Calculations on Ta2W3Mn (R-3m) with HSE yield a density of states within about 0.2 eV of the Fermi energy of 0.587 states/eV per atom, a spin polarization around the Fermi energy of 55.24 % and a maximum local spin moment of 3.691 μ_B.